1. reaction Al(CH3)* → Al* + CH3* on Al-terminated Al3Ta(110): harmonic transition-state theory on optB88-vdW//rev-vdW-DF2 (remark: the same calculation in rev-vdW-DF2 missed its lab check on barriers) log10(k1/s⁻¹), forward step, T = 200 °C 6.0, log10(k1/s⁻¹), forward step, T = 300 °C 7.0, log10(k1/s⁻¹), forward step, T = 400 °C 7.7, log₁₀(k_−1/s⁻¹), reverse step, per site with θ = 1 for each reacting adsorbate, T = 300 °C 6.2
2. surface reaction Mo(NH3)Br2(ads) → Mo(NH3)Br(ads) + Br(ads) on the Mo/N-terminated (001) plane of β-Mo2N: harmonic transition-state theory on rev-vdW-DF2 (remark: this method missed its lab check on barriers) log10(k1/s⁻¹), forward step, T = 200 °C 7.2, log10(k1/s⁻¹), forward step, T = 300 °C 8.2, log10(k1/s⁻¹), forward step, T = 400 °C 8.9, log₁₀(k_−1/s⁻¹), reverse step, per site with θ = 1 for each reacting adsorbate, T = 300 °C 7.6
3. reaction TaCp(CO)3* → TaCp(CO)2* + CO* on Si-terminated TaSi2(10-12): harmonic transition-state theory on r2SCAN+rVV10//rev-vdW-DF2 (remark: the same calculation in rev-vdW-DF2 missed its lab check on barriers; the surface itself rearranges; the barrier may be far too high, as the path may not begin at the reactant's lowest pose; an earlier saddle may be higher) log10(k1/s⁻¹), forward step, T = 200 °C 3.9, log10(k1/s⁻¹), forward step, T = 300 °C 5.6, log10(k1/s⁻¹), forward step, T = 400 °C 6.8, log₁₀(k_−1/s⁻¹), reverse step, per site with θ = 1 for each reacting adsorbate, T = 300 °C -0.1
4. RhI_ads → Rh_ads + I_ads on the (111) surface of rhodium: harmonic transition-state theory on r2SCAN+rVV10//rev-vdW-DF2 (remark: the same calculation in rev-vdW-DF2 missed its lab check on barriers; the slab's lower magnetic state isn't used) log10(k1/s⁻¹), forward step, T = 200 °C 10.5, log10(k1/s⁻¹), forward step, T = 300 °C 10.8, log10(k1/s⁻¹), forward step, T = 400 °C 11.0, log₁₀(k_−1/s⁻¹), reverse step, per site with θ = 1 for each reacting adsorbate, T = 300 °C 11.2
5. surface reaction Al(C2H5)2Br_ads → Al(C2H5)2_ads + Br_ads on Al3Sc(111), Al/Sc termination: harmonic transition-state theory on r2SCAN+rVV10//rev-vdW-DF2 (remark: the same calculation in rev-vdW-DF2 missed its lab check on barriers; an earlier saddle may be higher; no saddle was found on the path) log10(k1/s⁻¹), forward step, T = 200 °C 13.0, log10(k1/s⁻¹), forward step, T = 300 °C 13.1, log10(k1/s⁻¹), forward step, T = 400 °C 13.1, log₁₀(k_−1/s⁻¹), reverse step, per site with θ = 1 for each reacting adsorbate, T = 300 °C 11.5, log₁₀ of the surface reaction probability per collision from the gas phase at 300 °C 0.0
6. CHCCH(ads) → CHC(ads) + CH(ads) on Ir(111): harmonic transition-state theory on RPBE//rev-vdW-DF2 log10(k1/s⁻¹), forward step, T = 200 °C 0.1, log10(k1/s⁻¹), forward step, T = 300 °C 2.4, log10(k1/s⁻¹), forward step, T = 400 °C 4.0, log₁₀(k_−1/s⁻¹), reverse step, per site with θ = 1 for each reacting adsorbate, T = 300 °C 0.9
7. Langmuir–Hinshelwood step cyclo[C(C(CH)(CH2))CCHC(CH2)CHCH](a) + O(a) → cyclo[C(C(C)(CH2))CCHC(CH2)CHCH](a) + OH(a) over Ru(10-15): harmonic transition-state theory on r2SCAN+rVV10//rev-vdW-DF2 (remark: the same calculation in rev-vdW-DF2 missed its lab check on barriers) log10(kf/s⁻¹) at 200 °C, per site at unit coverages -3.2, log10(kf/s⁻¹) at 300 °C, per site at unit coverages -0.4, log10(kf/s⁻¹) at 400 °C, per site at unit coverages 1.6, log₁₀(k_−1/s⁻¹), reverse step, per site with θ = 1 for each reacting adsorbate, T = 300 °C 1.0
8. the reaction CCHCHC* → CCHCC* + H* on Co(0001): harmonic transition-state theory on optB88-vdW//rev-vdW-DF2 (remark: the same calculation in rev-vdW-DF2 missed its lab check on barriers) log10(k1/s⁻¹), forward step, T = 200 °C -0.7, log10(k1/s⁻¹), forward step, T = 300 °C 1.8, log10(k1/s⁻¹), forward step, T = 400 °C 3.5, log₁₀(k_−1/s⁻¹), reverse step, per site with θ = 1 for each reacting adsorbate, T = 300 °C 4.3
9. adsorbed-state dissociation Ti(CH3CH(CH3)O)* → Ti* + CH3CH(CH3)O* on TiN(100) terminated by both N and Ti: harmonic transition-state theory on optB88-vdW//rev-vdW-DF2 (remark: the same calculation in rev-vdW-DF2 missed its lab check on barriers) log10(k1/s⁻¹), forward step, T = 200 °C -2.2, log10(k1/s⁻¹), forward step, T = 300 °C 0.3, log10(k1/s⁻¹), forward step, T = 400 °C 2.1, log₁₀(k_−1/s⁻¹), reverse step, per site with θ = 1 for each reacting adsorbate, T = 300 °C 10.6
10. conversion of adsorbed MoO2(C2H5)Cl and adsorbed hydrogen into adsorbed MoO2Cl and adsorbed C2H6 on Mo(110): harmonic transition-state theory on RPBE//rev-vdW-DF2 (remark: further bonds break past the saddle) log10(kf/s⁻¹) at 200 °C, per site at unit coverages 4.7, log10(kf/s⁻¹) at 300 °C, per site at unit coverages 6.3, log10(kf/s⁻¹) at 400 °C, per site at unit coverages 7.4, log₁₀(k_−1/s⁻¹), reverse step, per site with θ = 1 for each reacting adsorbate, T = 300 °C 4.5
11. the reaction CH3C(CH)NC(CH3)NC(CH2)CH2* + O* → CH3C(C)NC(CH3)NC(CH2)CH2* + OH* on Cu(111): harmonic transition-state theory on RPBE//rev-vdW-DF2 log10(kf/s⁻¹) at 200 °C, per site at unit coverages -1.4, log10(kf/s⁻¹) at 300 °C, per site at unit coverages 1.2, log10(kf/s⁻¹) at 400 °C, per site at unit coverages 3.0, log₁₀(k_−1/s⁻¹), reverse step, per site with θ = 1 for each reacting adsorbate, T = 300 °C 6.2
12. the reaction NbCl2* + H* → NbCl* + HCl* on Si-terminated NbSi2(10-12): harmonic transition-state theory on r2SCAN+rVV10//rev-vdW-DF2 (remark: the same calculation in rev-vdW-DF2 missed its lab check on barriers; the surface itself rearranges) log10(kf/s⁻¹) at 200 °C, per site at unit coverages -3.0, log10(kf/s⁻¹) at 300 °C, per site at unit coverages 0.1, log10(kf/s⁻¹) at 400 °C, per site at unit coverages 2.2
13. SiHF2(ads) → SiF2(ads) + H(ads) on Si-terminated tetragonal MoSi2(112): harmonic transition-state theory on r2SCAN+rVV10//rev-vdW-DF2 (remark: the same calculation in rev-vdW-DF2 missed its lab check on barriers; no saddle, as the path falls straight to the products) log10(k1/s⁻¹), forward step, T = 200 °C 8.5, log10(k1/s⁻¹), forward step, T = 300 °C 9.1, log10(k1/s⁻¹), forward step, T = 400 °C 9.5, log₁₀(k_−1/s⁻¹), reverse step, per site with θ = 1 for each reacting adsorbate, T = 300 °C 7.0
14. decomposition of adsorbed Ta(NH2)Cl2 to adsorbed Ta(NH2)Cl and adsorbed Cl on the nitrogen-terminated (10-11) face of ε-TaN: harmonic transition-state theory on RPBE//rev-vdW-DF2 log10(k1/s⁻¹), forward step, T = 200 °C 11.2, log10(k1/s⁻¹), forward step, T = 300 °C 11.5, log10(k1/s⁻¹), forward step, T = 400 °C 11.7, log₁₀(k_−1/s⁻¹), reverse step, per site with θ = 1 for each reacting adsorbate, T = 300 °C 5.9
15. the reaction CF2C(O)CHC(CF3)O* → CF3CCHC(CF2)O* + O* on Al-terminated θ-CuAl2(001): harmonic transition-state theory on r2SCAN+rVV10//rev-vdW-DF2 (remark: the same calculation in rev-vdW-DF2 missed its lab check on barriers; further bonds break past the saddle) log10(k1/s⁻¹), forward step, T = 200 °C 10.1, log10(k1/s⁻¹), forward step, T = 300 °C 10.6, log10(k1/s⁻¹), forward step, T = 400 °C 11.0, log₁₀(k_−1/s⁻¹), reverse step, per site with θ = 1 for each reacting adsorbate, T = 300 °C -3.6
16. the reaction Ti(CH2)(CH3)Cp2* → Ti(CH3)Cp2* + CH2* on Al-terminated Al3Ti(110): harmonic transition-state theory on RPBE//rev-vdW-DF2 (remark: no saddle was found on the path) log10(k1/s⁻¹), forward step, T = 200 °C 12.3, log10(k1/s⁻¹), forward step, T = 300 °C 12.5, log10(k1/s⁻¹), forward step, T = 400 °C 12.6, log₁₀(k_−1/s⁻¹), reverse step, per site with θ = 1 for each reacting adsorbate, T = 300 °C 13.1
17. the reaction Si2H6* → SiH3SiH2* + H* on Si-terminated NiSi2(111): harmonic transition-state theory on optB88-vdW//rev-vdW-DF2 (remark: the same calculation in rev-vdW-DF2 missed its lab check on barriers) log10(k1/s⁻¹), forward step, T = 200 °C 6.5, log10(k1/s⁻¹), forward step, T = 300 °C 7.5, log10(k1/s⁻¹), forward step, T = 400 °C 8.1, log₁₀(k_−1/s⁻¹), reverse step, per site with θ = 1 for each reacting adsorbate, T = 300 °C 1.6, log₁₀ of the surface reaction probability per collision from the gas phase at 300 °C -4.1
18. the reaction SiH2F* → SiH2* + F* on Si/Ti-terminated C54-TiSi2(131) (axes a < b < c): harmonic transition-state theory on r2SCAN+rVV10//rev-vdW-DF2 (remark: the same calculation in rev-vdW-DF2 missed its lab check on barriers) log10(k1/s⁻¹), forward step, T = 200 °C 11.9, log10(k1/s⁻¹), forward step, T = 300 °C 12.0, log10(k1/s⁻¹), forward step, T = 400 °C 12.2, log₁₀(k_−1/s⁻¹), reverse step, per site with θ = 1 for each reacting adsorbate, T = 300 °C 6.5
19. cyclo[C(C)CCHCHCH]* ⟶ CHCHCHC(C)C* on NiSi(111) with mixed Ni/Si termination: harmonic transition-state theory on RPBE//rev-vdW-DF2 (remark: the surface itself rearranges) log10(k1/s⁻¹), forward step, T = 200 °C -6.0, log10(k1/s⁻¹), forward step, T = 300 °C -2.7, log10(k1/s⁻¹), forward step, T = 400 °C -0.3
20. dissociation of adsorbed CCCH2CH(O)O into adsorbed CCCHCH(O)O and H on W(110): harmonic transition-state theory on optB88-vdW//rev-vdW-DF2 (remark: the same calculation in rev-vdW-DF2 missed its lab check on barriers) log10(k1/s⁻¹), forward step, T = 200 °C 2.6, log10(k1/s⁻¹), forward step, T = 300 °C 4.4, log10(k1/s⁻¹), forward step, T = 400 °C 5.7, log₁₀(k_−1/s⁻¹), reverse step, per site with θ = 1 for each reacting adsorbate, T = 300 °C 5.4
21. adsorbed Si3H8 + adsorbed Cl → adsorbed SiH3SiH2SiH2 + adsorbed HCl on Si-terminated Mo3Si(110): harmonic transition-state theory on r2SCAN+rVV10//rev-vdW-DF2 (remark: the same calculation in rev-vdW-DF2 missed its lab check on barriers) log10(kf/s⁻¹) at 200 °C, per site at unit coverages 1.4, log10(kf/s⁻¹) at 300 °C, per site at unit coverages 3.4, log10(kf/s⁻¹) at 400 °C, per site at unit coverages 4.8
22. the reaction AlH(CH3)F* → AlH(CH3)* + F* on Al-terminated RuAl(100): harmonic transition-state theory on r2SCAN+rVV10//rev-vdW-DF2 (remark: the same calculation in rev-vdW-DF2 missed its lab check on barriers) log10(k1/s⁻¹), forward step, T = 200 °C 0.1, log10(k1/s⁻¹), forward step, T = 300 °C 2.4, log10(k1/s⁻¹), forward step, T = 400 °C 4.0, log₁₀(k_−1/s⁻¹), reverse step, per site with θ = 1 for each reacting adsorbate, T = 300 °C 10.0, log₁₀ of the surface reaction probability per collision from the gas phase at 300 °C 0.0
23. surface reaction Ni(CH2CHCH2)2* + H* ⟶ Ni(CH2CHCH2)* + CH3CHCH2* on the Al/Ni-terminated NiAl(110) slab: harmonic transition-state theory on optB88-vdW//rev-vdW-DF2 (remark: the same calculation in rev-vdW-DF2 missed its lab check on barriers) log10(kf/s⁻¹) at 200 °C, per site at unit coverages 7.6, log10(kf/s⁻¹) at 300 °C, per site at unit coverages 8.8, log10(kf/s⁻¹) at 400 °C, per site at unit coverages 9.6, log₁₀(k_−1/s⁻¹), reverse step, per site with θ = 1 for each reacting adsorbate, T = 300 °C 2.4
24. scission of CCN* into C2* and N* on the (011) face of PtSi terminated by Si (axes b < a < c): harmonic transition-state theory on r2SCAN+rVV10//rev-vdW-DF2 (remark: the same calculation in rev-vdW-DF2 missed its lab check on barriers; the surface itself rearranges) log10(k1/s⁻¹), forward step, T = 200 °C -22.9, log10(k1/s⁻¹), forward step, T = 300 °C -16.6, log10(k1/s⁻¹), forward step, T = 400 °C -12.1, log₁₀(k_−1/s⁻¹), reverse step, per site with θ = 1 for each reacting adsorbate, T = 300 °C -0.3
25. reaction Al(EtCp)(CH3)* → Al(CH3)* + (EtCp)* on Al/Co-terminated CoAl(110): harmonic transition-state theory on r2SCAN+rVV10//rev-vdW-DF2 (remark: the same calculation in rev-vdW-DF2 missed its lab check on barriers; the slab's lower magnetic state isn't used) log10(k1/s⁻¹), forward step, T = 200 °C 6.1, log10(k1/s⁻¹), forward step, T = 300 °C 7.3, log10(k1/s⁻¹), forward step, T = 400 °C 8.2, log₁₀(k_−1/s⁻¹), reverse step, per site with θ = 1 for each reacting adsorbate, T = 300 °C 7.2